Calculated properties

Within DD-RSH-CAM, a La-for-Ge substitution in α-GeSe is found to have a distance between La and its nearest neighbor Se in the +1 charge state of 2.97 Å and a La off-site displacement, q = +1 of 0.62 Å.

Within r2SCAN+rVV10, a La-for-Cd substitution in cadmoselite (CdSe) is found to have a distance between La and its nearest neighbor Se in the +1 charge state of 2.84 Å and a La off-site displacement, q = +1 of 0.48 Å.